YCu2Te3 (C2/m), (100) surface / r2SCAN+rVV10 / workfunction: 5.5 eV
monoclinic HZO(11$\bar{1}$) surface (P2$_{1}$/c) / r2SCAN / specific surface energy: 1.3 J m⁻²